Simulation summary

* HfWNb2C4 [Pmmm]: PET-OMat-S (machine-learned potential) (remark: without LO-TO splitting) highest zone-center phonon 622 cm⁻¹
* Lu-Ni-Ga compound Lu$_{2}$Ni$_{2}$Ga [Immm, No. 71]: SevenNet-l3i5 (machine-learned potential) (remark: without LO-TO splitting) highest zone-center phonon 212 cm⁻¹
* GaIn$_{5}$S$_{3}$Se$_{3}$ [P3m1, No. 156], (0001)-plane biaxial strain: +2.25%: r2SCAN+rVV10 calculated band gap 0.54 eV
* In$_{3}$Al$_{2}$As$_{5}$ (indium aluminum arsenide) [Imm2, No. 44]: r2SCAN formation energy -0.48 eV per atom